Computed values

Pt-Au compound PtAu$_2$ (space group I4/mmm) by r²SCAN => unscreened Drude ħω_p 7.20 eV, minimum unscreened ħω_p over polarizations 6.75 eV, plasmonic figure of merit −ε′/ε″ at 633 nm 0.57, solar energy absorption of an opaque layer 32 %, visible light transmittance of a 10 nm film 27 %, width of the hyperbolic frequency range 0.00 eV
Zr-Hg compound Zr$_5$Hg$_3$ (space group P4/mmm) by r²SCAN => unscreened Drude ħω_p 3.81 eV, minimum unscreened ħω_p over polarizations 2.68 eV, lowest plasmon energy 13.58 eV, solar energy absorption of an opaque layer 42 %, visible light transmittance of a 10 nm film 24 %, width of the hyperbolic frequency range 0.00 eV